First-principles data

When a free-standing HfO2 slab (parent phase: antipolar orthorhombic Pbca, orientation: (100), cation layers: 6) (indexed on a 10.0 × 5.2 × 5.0 Å cell, with 4 H2O taken up on each face per 26 Å² cell) is calculated with r2SCAN+rVV10 (remark: not checked against measurements; the bare film is only metastable; some molecules are loosely bound and turn easily; sensitive to the arrangement of H), the change in ionisation energy from the bare film (from the bulk band edge, mean of both faces) is -0.03 eV.

When a freestanding Hf0.5Zr0.5O2 membrane with (101) faces and 8 cation layers, derived from the polar oIII polymorph (Pca2_1) (polar axis c, Hf and Zr in alternate planes, with 1 × (O added as a peroxide) on each face per 37 Å² cell) is calculated with HSE06 on r2SCAN+rVV10 geometries (remark: not checked against measurements; the bare film is only metastable; it may have no barrier to the lower form; only metastable), the change in ionisation energy from the bare film (from the bulk band edge, mean of both faces) is 0.79 eV.